r2SCAN run on monoclinic MnN2Ti [P2/c, no. 13] finished: density = 5.42 g/cm³, energy above competing phases = 66 meV/atom, cohesive energy = 5.57 eV/atom, states at Fermi level = 0.06 per eV per atom